Computed values

harmonic transition-state theory on r2SCAN+rVV10//rev-vdW-DF2 run on conversion of surface-bound NH3 to surface-bound NH2 and one H adatom on Ru(10-15) with acac preadsorbed at an areal density of 1.8 nm⁻², 1.69 nm² cell, acac: acetylacetonate (remark: the same calculation in rev-vdW-DF2 missed its lab check on clean surfaces' barriers) finished: log10 of the forward rate constant in s⁻¹ (200 °C) = 1.8, log10 of the forward rate constant in s⁻¹ (300 °C) = 3.8, log10 of the forward rate constant in s⁻¹ (400 °C) = 5.1, log10 of the backward rate constant in s⁻¹ (300 °C, per site at unit coverages) = -0.7
harmonic transition-state theory on rev-vdW-DF2 run on the reaction NH3* → NH2* + H* on Rh(211) precovered with 1.7 (MeCp) per nm², 1.78 nm² cell (remark: this method missed its lab check on clean surfaces' barriers; the layer has a lower arrangement that the search missed) finished: log10 of the forward rate constant in s⁻¹ (200 °C) = 3.5, log10 of the forward rate constant in s⁻¹ (300 °C) = 4.9, log10 of the forward rate constant in s⁻¹ (400 °C) = 6.0, log10 of the backward rate constant in s⁻¹ (300 °C, per site at unit coverages) = -0.1